Calculated properties

1. fluorinated alpha-Al2O3(0001) with 15.3 × 10¹⁴ bridging F atoms/cm², surface Al atom (bonded to 3 F and 3 O; 0.8 Å below the surface's top heavy atom; one of 14 alike): r2SCAN+rVV10 aluminum–fluorine bond length 1.76 Å, aluminum–oxygen bond length 1.92 Å